Computed values

Calculations on Nb5In2 in I4/mmm with r²SCAN yield a magnetic moment of 0.00 Bohr magnetons per atom.